DFT results

## amorphous multicomponent oxide with In, Ga and Zn cations in a mole ratio of 1:1:4, O atom (bonded to 1 In and 3 Zn at 1.95 to 2.08 Å), melt-quench model no. 5, without defects
HSE06 on r2SCAN geometries results
remark: such values missed their lab check; a learned potential made the glass
quadrupole coupling C_Q of ¹⁷O: -2.35 MHz

## Si2N2O [Cmc21], Ge on Si's site, net spin 1 μB at charge -1 and 0 μB at charge -2
HISS results
remark: one charge is never the lowest (negative U); it has rearranged away from the named sites; the same atoms are lower as another defect; one vibration describes it poorly; such barriers missed their lab check, and real ones can be far lower
classical capture barrier from the configuration-coordinate curves (electron capture at charge -1): 0.10 eV
Marcus capture barrier (electron capture at charge -1): 0.02 eV
Marcus capture barrier (hole capture at charge -2): 1.17 eV